- Y/Nb co-substituted Pca2₁ ZrO2 (Y on 6.25% of cation sites, Nb on 6.25% of cation sites), film constrained in plane to the (001) net of the polar phase, biaxially strained by -2%, own lowest-energy orientation, alloy modeled by one Zr28Y2Nb2O64 SQS: r²SCAN (remark: not checked against measurements) calculated band gap (counting any defect levels) 3.6 eV
- Pca2₁ HfO2 with 12.5% Sc on cation sites and 6.25% F on anion sites, no applied stress, one quasirandom Hf28Sc4O60F4 supercell, lowest-energy route found for polarity inversion of 32 f.u., path unconstrained: HSE06 on r2SCAN+rVV10 geometries calculated band gap (at the transition state) 6.2 eV